DFT results

Calculations on NiC2N2SeS (#8) (up-up-down spin configuration) with r2SCAN+rVV10 (remark: doubtful) yield an energy measured from the state obtained with initially parallel spins of 13.80 meV per Ni atom.

With r²SCAN, we obtain for HfNiGe2 (#31) (-3% biaxial strain parallel to (100)) a V/N of 15.4 Å3/atom.

With LDA, we obtain for RbLiH2Br2Cl2 (#5) a theoretical VBM–CBM gap of 4.37 eV.

With HSEsol, we obtain for Hg3ZnS4 (#38) (atomic ordering with Imm2 symmetry) (remark: doubtful: it includes the strain energy of another functional's geometry) a ΔE vs. P-43m order of 10.87 meV atom⁻¹.